DFT results

Within r²SCAN+rVV10, single Nb atom on freestanding 1T-ZrS$_{2}$ monolayer with two S vacancies at nearest sites on opposite faces (adsorbed state, relaxed) (remark: this method missed its lab check) is found to have an out-of-plane distance from the center plane of the sheet of 2.08 Å.
O (one atom) on suspended graphene containing a divacancy (as landed) was studied in r²SCAN+rVV10 (remark: bonds of the sheet break open), where its vertical distance from the central plane of the sheet equals 0.00 Å, its net atomic charge of O from Bader analysis equals -1.18 e, its O magnetic moment integrated in the PAW sphere equals 0.00 μB, its shortest distance between the guest O and the C atoms of the sheet equals 1.35 Å, its maximum displacement of the membrane atoms equals 0.29 Å and its magnetic moment from the integrated net spin density equals 0.00 μB.
Within r²SCAN+rVV10, a single H atom on free-standing monolayer 1H-WSe$_{2}$ with two Se vacancies, one per face, as close together as possible (as landed) is found to have a vertical distance from the central plane of the sheet of 1.01 Å, a net atomic charge of H from Bader analysis of -0.44 e, a H magnetic moment integrated in the PAW sphere of 0.00 μB, a shortest distance between the guest H and the W atoms of the sheet of 1.92 Å, a maximum displacement of the membrane atoms of 0.14 Å and a magnetic moment from the integrated net spin density of 1 μB.
Within r²SCAN+rVV10, a single Na adatom on free-standing pristine graphene under 2% biaxial tensile strain (adsorbed state, relaxed) (remark: this method missed its lab check) is found to have an out-of-plane distance from the center plane of the sheet of 2.19 Å.
Within r²SCAN+rVV10, one Cs atom on free-standing monolayer 1T-TiS2 with two S vacancies, one in each face and as close as they can be (where it lands) (remark: this method missed its lab check) is found to have an out-of-plane distance from the center plane of the sheet of 3.23 Å.
Within r²SCAN+rVV10, one S atom on free-standing graphene with a trivacancy (where it lands) (remark: bonds of the sheet break open) is found to have a vertical distance from the central plane of the sheet of 0.61 Å, a net atomic charge of S from Bader analysis of 0.43 e, a S magnetic moment integrated in the PAW sphere of 0.00 μB, a shortest distance between the guest S and the C atoms of the sheet of 1.73 Å, a maximum displacement of the membrane atoms of 0.55 Å and a magnetic moment from the integrated net spin density of 0.00 μB.
Within r²SCAN+rVV10, Pt adatom on free-standing single-layer 1H-MoS$_{2}$ under 2% biaxial tensile strain, with one S vacancy in the top face and one in the bottom face as close as possible (saddle-point geometry for through-sheet diffusion) (remark: the top is a crossing of two electronic states) is found to have an out-of-plane distance from the center plane of the sheet of 0.41 Å, a net atomic charge of Pt from Bader analysis of -0.80 e, a minimum Pt–Mo distance of 2.34 Å and a ΔE$_{def}$(sheet) of 2.91 eV.
Within r²SCAN+rVV10, a lone S atom on free-standing 2D h-BN with a 6-atom ring vacancy, the pore rim of 6 atoms each carrying one H (TS geometry for crossing the membrane) (remark: bonds of the sheet break open) is found to have a vertical distance from the central plane of the sheet of 0.31 Å, a net atomic charge of S from Bader analysis of -0.34 e, a S magnetic moment integrated in the PAW sphere of 0.00 μB, a shortest distance between the guest S and the N atoms of the sheet of 1.77 Å, a shortest distance between the guest S and the B atoms of the sheet of 1.82 Å and a maximum displacement of the membrane atoms of 3.33 Å.
one F atom on free-standing graphene with a four-atom hole (one C and its three neighbours) whose 6 rim atoms each carry one H (at the transition state for passing through) was studied in r²SCAN+rVV10, where its vertical distance from the central plane of the sheet equals 0.01 Å, its net atomic charge of F from Bader analysis equals -0.81 e, its F magnetic moment integrated in the PAW sphere equals 0.00 μB, its shortest distance between the guest F and the H atoms of the sheet equals 1.69 Å, its maximum displacement of the membrane atoms equals 0.07 Å and its energy cost of deforming the sheet equals 0.06 eV.
one C atom on free-standing pristine monolayer 1H-WSe2 (where it lands) was studied in r²SCAN+rVV10, where its vertical distance from the central plane of the sheet equals 1.58 Å, its shortest distance between the guest C and the Se atoms of the sheet equals 1.95 Å, its shortest distance between the guest C and the W atoms of the sheet equals 2.07 Å, its maximum displacement of the membrane atoms equals 0.52 Å and its magnetic moment from the integrated net spin density equals 2 μB.